Simulation summary

| formula | system | method | remark | result |
|---|---|---|---|---|
| non-crystalline Si₃N₄ with 4.3 surface NH₂ and 4.3 surface NH per square nanometer | reaction N-H* + Si2Cl6 → N-Si(SiCl3)Cl2* + HCl, 1.16 nm² cell, gas at 10 Pa | transition-state theory on rev-vdW-DF2//r2SCAN+rVV10 | this method missed its lab check on sticking probabilities; its edge-sharing tetrahedra may be unusually reactive; one patch of a glass that a learned potential made; the slab has a lower form | log10 of the fraction of impinging molecules that react at 250 °C -2.5 |
| gas-phase ligand exchange Rh(acac)(cod) + AlH3 → RhH(cod) + AlH2(acac) | acac: acetylacetonate, cod: 1,5-cyclooctadiene | transition-state theory with Eckart tunneling on ωB97M-V//ωB97X-D3(BJ) | not checked against measurements; in ωB97M-V at 300 °C it's limited by collisions, so only an upper bound; a lower saddle may exist; overstated, as the saddle lies below the reactants; the pair may be trapped as a complex | common logarithm of the limiting high-pressure reaction probability per collision at 100 °C 0.0; common logarithm of the limiting high-pressure reaction probability per collision at 200 °C 0.0; common logarithm of the limiting high-pressure reaction probability per collision at 300 °C 0.0; common logarithm of the limiting high-pressure reaction probability per collision at 400 °C 0.0 |
| bare Ru(0001) | reaction MoO2Cl2 → MoO2Cl* + Cl*, 1.01 nm² cell, gas at 10 Pa | transition-state theory on r2SCAN+rVV10 | this method missed its lab check on sticking probabilities; an upper limit; no saddle was found | log10 of the fraction of impinging molecules that react at 250 °C 0.0 |
| the gas-phase abstraction Ru(EtCp)2 + CH3 → Ru(cyclo[C(CH2CH2)CHCHCHCH])(EtCp) + CH4 | - | transition-state theory with Eckart tunneling on ωB97M-V//ωB97X-D3(BJ) | not checked against measurements | common logarithm of the limiting high-pressure reaction probability per collision at 100 °C -10.6; common logarithm of the limiting high-pressure reaction probability per collision at 200 °C -9.4; common logarithm of the limiting high-pressure reaction probability per collision at 300 °C -8.5; common logarithm of the limiting high-pressure reaction probability per collision at 400 °C -7.9 |
| amorphous Ta2O5 with 4.7 OH per nm² | reaction O-H* + MoCl5 → O-MoCl4* + HCl at a full inhibitor layer of bis(dimethylamino)dimethylsilane (bound by SiMe2(NMe2)2 + H* → SiC4H12N* + C2H7N; 3.1 per nm²), less one molecule per cell,, 1.27 nm² cell, gas at 10 Pa | transition-state theory on rev-vdW-DF2//r2SCAN+rVV10 | not checked against measurements; an unconfirmed saddle; one patch of a glass that a learned potential made; other bonds change too; the slab has a lower form; with estimated vibrations | log10 of the fraction of impinging molecules that react at 400 °C -2.4 |
| gas-phase reaction RhCl(CO)₂ + HCOOH → Rh(HCOO)(CO)₂ + HCl | - | transition-state theory with Eckart tunneling on ωB97M-V//ωB97X-D3(BJ) | this method missed its lab check on rates; overstated, as the saddle lies below the reactants | common logarithm of the limiting high-pressure reaction probability per collision at 100 °C -1.6; common logarithm of the limiting high-pressure reaction probability per collision at 200 °C -2.5; common logarithm of the limiting high-pressure reaction probability per collision at 300 °C -3.1; common logarithm of the limiting high-pressure reaction probability per collision at 400 °C -3.5 |
| clean Cu(111) | reaction [C4H9S]* + MoCl5 → Cl* + [C4H9S]MoCl4 at a full inhibitor layer of butanethiol (bound by BuSH → C4H9S* + ½ H2; 6.1 per nm²), 1.48 nm² cell, gas at 10 Pa | transition-state theory on optB88-vdW//r2SCAN+rVV10 | not checked against measurements; a higher saddle may lie on the way; an inhibitor lifts off the surface, over an unknown barrier; from a constrained structure, not a true saddle; includes a rearrangement of the surface; the top may be a constrained point on the way into the layer; with estimated vibrations | log10 of the fraction of impinging molecules that react at 400 °C -15.0 |
| the gas-phase ligand exchange MoO2Cl2 + Zn(C2H5)2 → MoO2(C2H5)Cl + Zn(C2H5)Cl | - | transition-state theory with Eckart tunneling on ωB97M-V//ωB97X-D3(BJ) | not checked against measurements | common logarithm of the limiting high-pressure reaction probability per collision at 100 °C -7.1; common logarithm of the limiting high-pressure reaction probability per collision at 200 °C -7.0; common logarithm of the limiting high-pressure reaction probability per collision at 300 °C -6.9; common logarithm of the limiting high-pressure reaction probability per collision at 400 °C -6.8 |
| metathesis reaction NbI₅ + SiH₂Cl₂ → NbClI₄ + SiH₂ClI in the gas phase | - | transition-state theory with Eckart tunneling on ωB97M-V//ωB97X-D3(BJ) | not checked against measurements | common logarithm of the limiting high-pressure reaction probability per collision at 100 °C -16.5; common logarithm of the limiting high-pressure reaction probability per collision at 200 °C -14.3; common logarithm of the limiting high-pressure reaction probability per collision at 300 °C -12.8; common logarithm of the limiting high-pressure reaction probability per collision at 400 °C -11.8 |
| metathesis reaction AlF₃ + SiH₂Cl₂ → AlHF₂ + SiHCl₂F in the gas phase | - | transition-state theory with Eckart tunneling on ωB97M-V//ωB97X-D3(BJ) | not checked against measurements | common logarithm of the limiting high-pressure reaction probability per collision at 100 °C -9.5; common logarithm of the limiting high-pressure reaction probability per collision at 200 °C -8.5; common logarithm of the limiting high-pressure reaction probability per collision at 300 °C -7.9; common logarithm of the limiting high-pressure reaction probability per collision at 400 °C -7.5 |
| abstraction SiHCl₃(g) + O(g) → SiCl₃(g) + OH(g) | - | transition-state theory with Eckart tunneling on ωB97M-V//ωB97X-D3(BJ) | - | common logarithm of the limiting high-pressure reaction probability per collision at 100 °C -3.1; common logarithm of the limiting high-pressure reaction probability per collision at 200 °C -3.0; common logarithm of the limiting high-pressure reaction probability per collision at 300 °C -2.8; common logarithm of the limiting high-pressure reaction probability per collision at 400 °C -2.7 |
| gas-phase reaction WCl5 + B(OH)(OSiH3)2 → W(OB(OSiH3)2)Cl4 + HCl | second reactant: a molecular model of boron's hydroxyl; surface modeled: silica | transition-state theory with Eckart tunneling on ωB97M-V//ωB97X-D3(BJ) | not checked against measurements; strong spin-orbit coupling is left out | common logarithm of the limiting high-pressure reaction probability per collision at 100 °C -7.6; common logarithm of the limiting high-pressure reaction probability per collision at 200 °C -7.3; common logarithm of the limiting high-pressure reaction probability per collision at 300 °C -7.1; common logarithm of the limiting high-pressure reaction probability per collision at 400 °C -7.0 |
| gas-phase reaction Hf(CH3O)(MeCp)2(CH3) + cyclo[NHSiH2NHSiH2] → Hf(NHSiH2NHSiH2CH3)(CH3O)(MeCp)2 | second reactant: a molecular model of a silazane ring of two Si; surface modeled: silicon nitride | transition-state theory with Eckart tunneling on ωB97M-V//ωB97X-D3(BJ) | not checked against measurements; a structure keeps a stray imaginary mode | common logarithm of the limiting high-pressure reaction probability per collision at 100 °C -16.6; common logarithm of the limiting high-pressure reaction probability per collision at 200 °C -14.7; common logarithm of the limiting high-pressure reaction probability per collision at 300 °C -13.4; common logarithm of the limiting high-pressure reaction probability per collision at 400 °C -12.5 |
| hydroxylated (1̄11) surface of monoclinic ZrO₂, with 4.5 bridging OH groups per nm² | reaction OH* + AcOH → OAc* + H2O (AcOH = acetic acid), 1.33 nm² cell, gas at 10 Pa | transition-state theory on optB88-vdW//r2SCAN+rVV10 | r2SCAN+rVV10 missed its lab check on sticking probabilities; an upper limit; no saddle was found | log10 of the fraction of impinging molecules that react at 250 °C 0.0 |
| (3 NH₂ + 1 NH₃) per 4 top Al atoms on AlN(0001) | reaction Ru(cymene)(chd) → Ru(cymene)* + chd (Ru(cymene)(chd) = (1,3-cyclohexadiene)(p-cymene)ruthenium), 1.00 nm² cell, gas at 10 Pa | transition-state theory on rev-vdW-DF2//r2SCAN+rVV10 | this method missed its lab check on sticking probabilities; a lower path may exist; an upper limit; from a constrained structure, not a true saddle; the polar slab has an unscreened field; with estimated vibrations | log10 of the fraction of impinging molecules that react at 250 °C -25.8 |
| gas-phase silylation Sc(MeCp)3 + SiH4 → Sc(MeCp)2(SiH3) + MeCpH | MeCpH: 1-methylcyclopentadiene | transition-state theory with Eckart tunneling on ωB97M-V//ωB97X-D3(BJ) | not checked against measurements | common logarithm of the limiting high-pressure reaction probability per collision at 100 °C -19.5; common logarithm of the limiting high-pressure reaction probability per collision at 200 °C -16.4; common logarithm of the limiting high-pressure reaction probability per collision at 300 °C -14.3; common logarithm of the limiting high-pressure reaction probability per collision at 400 °C -12.7 |
| vapor-phase oxidative addition (OA) step Ir(CH₂CHCH₂)(CO)₃ + SiH₂Cl₂ → Ir(CH₂CHCH₂)(SiH₂Cl)Cl(CO)₃ | - | transition-state theory with Eckart tunneling on ωB97M-V//ωB97X-D3(BJ) | this method missed its lab check on rates; may be far slower at low pressure | common logarithm of the limiting high-pressure reaction probability per collision at 100 °C -21.5; common logarithm of the limiting high-pressure reaction probability per collision at 200 °C -18.2; common logarithm of the limiting high-pressure reaction probability per collision at 300 °C -16.0; common logarithm of the limiting high-pressure reaction probability per collision at 400 °C -14.4 |
| model SiOCH: methylated a-SiO₂, 2.8 Si-CH₃ nm⁻², 1.4 OH nm⁻² | reaction O-H* + Hf(NEtMe)4 → O-Hf(NEtMe)3* + HNEtMe (Hf(NEtMe)4 = tetrakis(ethylmethylamido)hafnium), 1.45 nm² cell, gas at 10 Pa | transition-state theory on HSE06-D3(BJ)//r2SCAN+rVV10 | r2SCAN+rVV10 missed its lab check on sticking probabilities; an upper limit; no saddle was found; one patch of a glass that a learned potential made; the slab may have a lower form | log10 of the fraction of impinging molecules that react at 250 °C 0.0 |
| metathesis reaction IrF₆ + Al(CH₃)₂Cl → IrClF₅ + Al(CH₃)₂F in the gas phase | - | transition-state theory with Eckart tunneling on ωB97M-V//ωB97X-D3(BJ) | not checked against measurements; in ωB97M-V at 300 °C it's limited by collisions, so only an upper bound; overstated, as the saddle lies below the reactants; the pair may be trapped as a complex; strong spin-orbit coupling is left out | common logarithm of the limiting high-pressure reaction probability per collision at 100 °C 0.0; common logarithm of the limiting high-pressure reaction probability per collision at 200 °C 0.0; common logarithm of the limiting high-pressure reaction probability per collision at 300 °C 0.0; common logarithm of the limiting high-pressure reaction probability per collision at 400 °C 0.0 |
| gas-phase abstraction Ru(C2H5)Cp(CO)2 + CH3 → Ru(CH3CH)Cp(CO)2 + CH4 | - | transition-state theory with Eckart tunneling on ωB97M-V//ωB97X-D3(BJ) | not checked against measurements | common logarithm of the limiting high-pressure reaction probability per collision at 100 °C -8.4; common logarithm of the limiting high-pressure reaction probability per collision at 200 °C -7.6; common logarithm of the limiting high-pressure reaction probability per collision at 300 °C -7.0; common logarithm of the limiting high-pressure reaction probability per collision at 400 °C -6.6 |
| w-CoO(0001) with a bridging OH density of 5.7 × 10¹⁴ cm⁻² (Co native oxide model) | reaction O-H* + MoO2Cl2 → O-MoO2Cl* + HCl, 1.40 nm² cell, gas at 10 Pa | transition-state theory on optB88-vdW//r2SCAN+rVV10 | r2SCAN+rVV10 missed its lab check on sticking probabilities; a lower path may exist; a structure isn't fully relaxed; other bonds change too; this method nearly closes the oxide's gap | log10 of the fraction of impinging molecules that react at 250 °C 0.0 |
| gas-phase protolysis Ni(CH2CHCH2)Cp + HCOOH → Ni(HCOO)Cp + CH3CHCH2 | - | transition-state theory with Eckart tunneling on ωB97M-V//ωB97X-D3(BJ) | this method missed its lab check on rates; needs a change of spin, so may be far slower | log_10 P_r (reaction probability per collision, triplet path, HPL, 100 °C) -8.8; log_10 P_r (reaction probability per collision, triplet path, HPL, 200 °C) -7.9; log_10 P_r (reaction probability per collision, triplet path, HPL, 300 °C) -7.3; log_10 P_r (reaction probability per collision, triplet path, HPL, 400 °C) -6.9 |
| gas-phase abstraction Ni(tmeda)Cl2 + H → Ni(CH3N(CH2)CH2CH2N(CH3)CH3)Cl2 + H2 | tmeda: tetramethylethylenediamine | transition-state theory with Eckart tunneling on ωB97M-V//ωB97X-D3(BJ) | not checked against measurements; spin-contaminated | common logarithm of the limiting high-pressure reaction probability per collision at 100 °C -11.2; common logarithm of the limiting high-pressure reaction probability per collision at 200 °C -9.6; common logarithm of the limiting high-pressure reaction probability per collision at 300 °C -8.6; common logarithm of the limiting high-pressure reaction probability per collision at 400 °C -7.8 |
| the gas-phase silylation SnCl4 + SiHCl3 → Sn(SiCl3)Cl3 + HCl | - | transition-state theory with Eckart tunneling on ωB97M-V//ωB97X-D3(BJ) | not checked against measurements | common logarithm of the limiting high-pressure reaction probability per collision at 100 °C -36.3; common logarithm of the limiting high-pressure reaction probability per collision at 200 °C -29.8; common logarithm of the limiting high-pressure reaction probability per collision at 300 °C -25.5; common logarithm of the limiting high-pressure reaction probability per collision at 400 °C -22.4 |
| amorphous MoO₃, OH coverage 4.1 nm⁻² (native MoOx model) | reaction O-H* + Hf(NMe2)4 → O-Hf(NMe2)3* + HNMe2 (Hf(NMe2)4 = tetrakis(dimethylamido)hafnium), 1.46 nm² cell, gas at 10 Pa | transition-state theory on HSE06-D3(BJ)//r2SCAN+rVV10 | r2SCAN+rVV10 missed its lab check on sticking probabilities; an upper limit; its electronic state is in doubt; no saddle was found; one patch of a glass that a learned potential made; the path was followed in a higher electronic state | log10 of the fraction of impinging molecules that react at 250 °C 0.0 |
| the gas-phase silylation Ni(CH2CHCH2)Cp + Si2H6 → Ni(SiH3)Cp + SiH3CH2CHCH2 | - | transition-state theory with Eckart tunneling on ωB97M-V//ωB97X-D3(BJ) | not checked against measurements; needs a change of spin, so may be far slower | base-10 logarithm of the high-pressure-limit probability of reaction per collision on the singlet potential energy surface at 100 °C -12.4; base-10 logarithm of the high-pressure-limit probability of reaction per collision on the singlet potential energy surface at 200 °C -10.9; base-10 logarithm of the high-pressure-limit probability of reaction per collision on the singlet potential energy surface at 300 °C -10.0; base-10 logarithm of the high-pressure-limit probability of reaction per collision on the singlet potential energy surface at 400 °C -9.2 |
| bare TiN(100) | reaction [C4H9S]* + MoF6 → F* + [C4H9S]MoF5* at a full inhibitor layer of butanethiol (bound by BuSH → C4H9S* + ½ H2; 5.6 per nm²), 1.78 nm² cell, gas at 10 Pa | transition-state theory on optB88-vdW//r2SCAN+rVV10 | not checked against measurements; from a constrained structure, not a true saddle; the reference layer relaxed to a lower form; the top may be a constrained point on the way into the layer; with estimated vibrations | log10 of the fraction of impinging molecules that react at 400 °C -11.6 |
| gas-phase abstraction pathway from BBr₃ + CH₃ to BBr₂ + CH₃Br | - | transition-state theory with Eckart tunneling on ωB97M-V//ωB97X-D3(BJ) | - | common logarithm of the limiting high-pressure reaction probability per collision at 100 °C -20.0; common logarithm of the limiting high-pressure reaction probability per collision at 200 °C -16.6; common logarithm of the limiting high-pressure reaction probability per collision at 300 °C -14.3; common logarithm of the limiting high-pressure reaction probability per collision at 400 °C -12.7 |
| (0001) facet of hexagonal La₂O₃ bearing 10.0 hydroxyl (OH) groups per square nanometer | reaction OH* + aniline → NHPh* + H2O, 1.20 nm² cell, gas at 10 Pa | transition-state theory on r2SCAN+rVV10 | this method missed its lab check on sticking probabilities; the slab has a lower form; the surface has many forms, and lower ones may exist | log10 of the fraction of impinging molecules that react at 250 °C -6.9 |
| gas-phase reaction HfCp2Cl2 + B(OH)(OSiH3)2 → Hf(OB(OSiH3)2)Cp2Cl + HCl | second reactant: a molecular model of boron's hydroxyl; surface modeled: silica | transition-state theory with Eckart tunneling on ωB97M-V//ωB97X-D3(BJ) | not checked against measurements | common logarithm of the limiting high-pressure reaction probability per collision at 100 °C -10.4; common logarithm of the limiting high-pressure reaction probability per collision at 200 °C -9.8; common logarithm of the limiting high-pressure reaction probability per collision at 300 °C -9.4; common logarithm of the limiting high-pressure reaction probability per collision at 400 °C -9.1 |
| Cu₂O(100) with 5.6×10¹⁴ cm⁻² bridging OH (copper native oxide model) | reaction Mo(C6H6)2 → Mo(C6H6)* + C6H6, 1.43 nm² cell, gas at 10 Pa | transition-state theory on rev-vdW-DF2//r2SCAN+rVV10 | this method missed its lab check on sticking probabilities; a higher saddle may lie on the way; a lower path may exist; a structure isn't fully relaxed; an unconfirmed saddle; its electronic state is in doubt; with estimated vibrations | log10 of the fraction of impinging molecules that react at 250 °C -12.3 |
| the gas-phase abstraction Ru(EtCp)2 + OH → Ru(cyclo[C(CHCH3)CHCHCHCH])(EtCp) + H2O | - | transition-state theory with Eckart tunneling on ωB97M-V//ωB97X-D3(BJ) | not checked against measurements; overstated, as the saddle lies below the reactants | common logarithm of the limiting high-pressure reaction probability per collision at 100 °C -2.1; common logarithm of the limiting high-pressure reaction probability per collision at 200 °C -2.5; common logarithm of the limiting high-pressure reaction probability per collision at 300 °C -2.7; common logarithm of the limiting high-pressure reaction probability per collision at 400 °C -2.9 |